Calculated properties

monoclinic HfO2 (space group P2_1/c), In_Hf–N_O complex, C1-symmetric defect at the 3-fold O site, q = +1 by HSE06 at r2SCAN's lattice → N–O bond length at the defect 1.383 Å